DFT results

Formula & Space group & System & Functional & Remark & Result \\
\hline
WAl5 & P6322 & - & TM & - & density of states within about 0.4 eV of the Fermi energy 0.196 states/eV per atom \\
Cd3Al2GaAs3Se3 & Cm & - & r²SCAN+D4 & - & direction-averaged hole mass m$_{h}$ (harmonic mean) 0.216 mₑ \\
Cd4Hg2Se5Te & Cm & neutral Cd vacancy (site 4 of 4), 36-atom cell, from the pure elements & WC & doubtful: it includes the strain energy of another functional's geometry & E$_{f}$ 2.83 eV \\
Mg2LaPt2 & I4/mmm & - & SG4 & - & density of states within about 0.4 eV of the Fermi energy 0.468 states/eV per atom \\